First-principles data

Calculations on an In atom (bonded to 5 O; 3.61 Å from the defect) at interstitial H (charge +1; as a hydroxyl; nearest metals Ga at 2.5 Å, Zn at 2.6 Å, In at 2.7 Å, In at 2.9 Å and In at 3.1 Å) in amorphous multicomponent oxide with In, Ga and Zn cations in a mole ratio of 3:1:1 with r2SCAN (remark: such values missed their lab check, which had only other elements; a learned potential made the glass) yield a ¹¹⁵In quadrupolar coupling constant C_Q of 186 MHz and a quadrupolar asymmetry of 0.84.
With HSE06 on r2SCAN geometries, we obtain for a Zn atom (bonded to 4 O; to 5 O without the defect; 2.85 Å from the defect) at interstitial H (charge -1; as a hydroxyl; nearest metals In at 2.4 Å, Zn at 2.5 Å, Ga at 2.6 Å, Zn at 2.9 Å and In at 3.0 Å) in amorphous-phase InGaZnO4 (remark: such values missed their lab check; a learned potential made the glass; the structure isn't a minimum in HSE06; it may ionize in a larger cell; metals trap two of the electrons, and in HSE06 such forms are almost never as stable as charge +1) a ⁶⁷Zn NQCC (C_Q) of 20.6 MHz.
With scalar-relativistic Hartree-Fock, we obtain for the isolated neutral Xe–Re diatomic system (lowest potential curve found, separated-atom asymptote set to zero) (remark: not checked against measurements) an interaction energy at a separation of 0.4 Å of 8630.5 eV, an interaction energy at a separation of 0.45 Å of 5988.0 eV, an interaction energy at a separation of 0.5 Å of 4303.0 eV, an interaction energy at a separation of 0.6 Å of 2389.4 eV, an interaction energy at a separation of 0.7 Å of 1384.6 eV and an interaction energy at a separation of 0.8 Å of 829.7 eV.
With r2SCAN, we obtain for a Ga atom (bonded to 4 O; 3.76 Å from the defect) at an O vacancy (charge 0; the missing O was bonded to 1 In, 1 Ga and 2 Zn; nearest metals Zn at 1.8 Å, Ga at 2.1 Å, In at 2.5 Å, Zn at 2.6 Å and Zn at 2.9 Å) in amorphous multicomponent oxide with In, Ga and Zn cations in a mole ratio of 1:1:2 (remark: such values missed their lab check; a learned potential made the glass) a ⁷¹Ga quadrupole coupling constant (C_Q) of -12.0 MHz and a quadrupolar asymmetry of 0.72.
With HSE06, we obtain for a Hf-on-Zn substitution in wurtzite zinc(II) oxide (net charge +2 e) a smallest eigenvalue of the on-site force-constant matrix of Hf of 29.1 eV/Å², an on-site IFC of Hf (intermediate axis) of 35.3 eV/Å² and a Hf self-force constant along the stiffest principal axis of 35.3 eV/Å².
With r2SCAN+rVV10, we obtain for the reaction SbH3(g) → SbH2* + H* (dissociative adsorption) at two bonded surface atoms (bare Si and bare Si) on H-terminated Si(110) except at the reaction site (1.25 nm² surface cell) a TS distance between the Sb and Si atoms that become bonded of 3.11 Å, a TS distance between the H and Si atoms that become bonded of 1.62 Å, a d(Sb–H) at the TS (bond cleaved) of 1.96 Å and a lower bound on the magnitude of the imaginary frequency at the transition state of 95 cm-1.
With rev-vdW-DF2, we obtain for C2H4/Mo(111) a shortest C–Mo bond length between adsorbate and surface of 2.30 Å, a longest C-H bond length in the adsorbate of 1.13 Å and a carbon–carbon bond length in the adsorbate of 1.49 Å.
With r2SCAN, we obtain for an O atom (bonded to 2 In and 1 Ga; 1.66 Å from the defect) at interstitial H (charge +1; as a hydroxyl; nearest metals In at 2.7 Å, In at 2.8 Å, In at 2.9 Å, In at 3.0 Å and In at 3.1 Å) in amorphous multicomponent oxide with In, Ga and Zn cations in a mole ratio of 4:1:1 (remark: not checked against measurements; a learned potential made the glass; includes a lasting rearrangement of the glass; without the cell's charged background, about 0.2 eV higher per unit of positive charge; with the core hole its sign may differ) an O 1s XPS binding energy shift (initial-state approximation) referenced to the mean of all O sites in the defect-free film of -0.16 eV and a defect-induced initial-state shift in the O 1s binding energy of the same atom of 0.27 eV.
With r2SCAN+rVV10, we obtain for a surface Zr atom (bonded to 7 O, and to Cl of the adsorbate; 1.4 Å below the adsorbate-free surface's top heavy atom) beside the adsorbed product of the step HfCl3* → HfCl2* + Cl* (earlier: HfCl4 dissociates at its bond to Cl) on clean (-111)-oriented monoclinic ZrO2 surface (adsorbed at an areal density of 0.75/nm²) (remark: the product may have lower forms) a shortest Zr–O bond of 2.00 Å, a max. Zr-O bond distance of 2.38 Å and a Zr(surface)-Cl(adsorbate) bond distance of 3.14 Å.
With DD-PBE0, we obtain for interstitial oxygen in amorphous In2O3 (at a site where it rests at charge 0 as a peroxide ion, with O bonded to In at 2.20 Å, In at 2.49 Å, In at 2.58 Å, In at 2.65 Å, and O bonded to In at 2.21 Å, In at 2.27 Å, In at 2.31 Å) (remark: a learned potential made the glass; not checked against measurements, and a related check on crystals missed; a single hole may be bound too weakly; one site in one model) a (1−/0) level's depth below the conduction band minimum of -0.16 eV, a (2−/1−) level's depth below the conduction band minimum of 0.79 eV, a (1−/0) level relative to the valence band maximum of 2.70 eV and a (2−/1−) level relative to the valence band maximum of 1.74 eV.
With r2SCAN, we obtain for Si-doped polar orthorhombic (Pca2_1) HfO2 with Si on 3.12% of the cation sites and uncompensated vacancies on 3.12% of the O sites (zero stress, one Hf31SiO62 SQS supercell, coherent switching path through the t-phase) (remark: not checked against measurements; the tetragonal structure is distorted) a barrier height for polarization switching of 57.9 meV per formula unit, a ΔE(reversed − initial), same dopant site occupancy of 16.3 meV per formula unit and a Ps = ΔP/2 along the c axis of 49.2 μC/cm2.
Calculations on bis(N,N'-diisopropylacetamidinato)magnesium adsorbed on α-cristobalite SiO2(101) with 4.9 single silanols per nm² (coverage 0.61 per nm², reacted: MgC16H36N4 (with H2 from the surface, on O), 2 Mg-N bonds opened) with ωB97M-V//r2SCAN+rVV10 (remark: the same calculation in r2SCAN+rVV10 missed its lab check; other products may be lower) yield an adsorption energy with surface reaction, referenced to the gas-phase molecule (exothermic negative) of -3.69 eV.